First-principles data

We ran r²SCAN on a Ge dangling bond (backed by two Ge and one O) with B in place of the Ge near the interface of HfO2 on Ge(001) (0.3 Å into the Ge from interface 2, the lower (001) face of Ge against HfO2) (remark: one site in one model; shallow levels aren't counted) and found that its thermodynamically stable charge state across the entire band gap of Ge is 0.00 e.
We ran TASK on an O vacancy near the interface of SiO2 on Ge(001) (1.7 Å into the amorphous SiO2 from interface 2, at a site bonded to 2 Si) (remark: one site in one model; shallow levels aren't counted) and found that its thermodynamically stable charge state across the entire band gap of Ge is 0.00 e.
We ran r²SCAN on interstitial H near the interface of pseudomorphic Ge on Si(001) (5.8 Å into the Ge from interface 1, bonded to 2 Ge at charge +1, bonded to 1 Ge at charge -1) (remark: one site in one model; shallow levels aren't counted) and found that its thermodynamically stable charge state across the entire band gap of Ge is -1 e.
When interstitial O near the interface of GeO2 on Ge(001) (1.2 Å into the Ge from interface 1, bonded to 2 Ge at charge 0, bonded to 2 Ge at charge -2) is calculated with HISS (remark: one site in one model; shallow levels aren't counted), the thermodynamically stable charge state across the entire band gap of Ge is 0.00 e.